crystal & case & theory & remark & result \\
\hline
bare (110) face of tungsten & reaction C4H9* → C4H8 + H* at a full inhibitor layer of butanethiol (bound by BuSH → C4H9* + S* + ½ H2; 2.7 per nm²), 1.48 nm² cell & transition-state theory on optB88-vdW//r2SCAN+rVV10 & r2SCAN+rVV10 missed its lab check on layers' densities and losses & Arrhenius activation energy of the forward reaction (250 °C) 0.22 eV; log10 of the rate constant of the forward reaction in s⁻¹ (250 °C) 11.2; log10 of the reverse rate constant in s⁻¹ (250 °C) 10.8; Arrhenius activation energy of desorption of the gaseous product (250 °C) 1.02 eV; log10 of the rate constant of desorption of the gaseous product in s⁻¹ (250 °C) 8.6 \\
a-HfO2 with a surface OH coverage of 6.7 per nm² & reaction C5H9O2* + H* → tBuCOOH at a full inhibitor layer of pivalic acid (bound by tBuCOOH + OH* → C5H9O2* + H2O; 3.3 per nm²), 1.19 nm² cell & transition-state theory on rev-vdW-DF2//r2SCAN+rVV10 & r2SCAN+rVV10 missed its lab check on layers' densities and losses; from a constrained structure, not a true saddle; one patch of a glass that a learned potential made; with estimated vibrations & Arrhenius activation energy of the forward reaction (250 °C) 0.78 eV; log10 of the rate constant of the forward reaction in s⁻¹ (250 °C) 5.9 \\
a-TiO2 with a surface OH coverage of 4.1 per nm² & reaction C2H5O* → C2H4 + O* + H* at a full inhibitor layer of ethanol (bound by EtOH + OH* → C2H5O* + H2O; 4.1 per nm²), 1.46 nm² cell & transition-state theory on ωB97M-V//r2SCAN+rVV10 & r2SCAN+rVV10 missed its lab check on layers' densities and losses; one patch of a glass that a learned potential made & Arrhenius activation energy of the forward reaction (250 °C) 1.62 eV; log10 of the rate constant of the forward reaction in s⁻¹ (250 °C) -3.3; log10 of the reverse rate constant in s⁻¹ (250 °C) -3.4; Arrhenius activation energy of desorption of the gaseous product (250 °C) 0.38 eV; log10 of the rate constant of desorption of the gaseous product in s⁻¹ (250 °C) 11.4 \\
amorphous Al2O3 with 7.2 OH per nm² & reaction C6H6N* + H* → aniline at a full inhibitor layer of aniline (bound by aniline + OH* → C6H6N* + H2O; 4.5 per nm²), 1.11 nm² cell & transition-state theory on HSE06-D3(BJ)//r2SCAN+rVV10 & r2SCAN+rVV10 missed its lab check on layers' densities and losses; one patch of a glass that a learned potential made; the slab has a lower form & Arrhenius activation energy of the forward reaction (250 °C) 0.15 eV; log10 of the rate constant of the forward reaction in s⁻¹ (250 °C) 11.3; log10 of the reverse rate constant in s⁻¹ (250 °C) 6.5; Arrhenius activation energy of desorption of the gaseous product (250 °C) 1.54 eV; log10 of the rate constant of desorption of the gaseous product in s⁻¹ (250 °C) 3.9 \\